DFT results

Formula, Space group, Theory, Paramagnetic Curie temperature θp with 4f moments omitted [K]
Er-Co-Ga compound ErCoGa, Pnma, r²SCAN, -370
Tb2CoS2O14Te2, P-1, r2SCAN+U, -2.3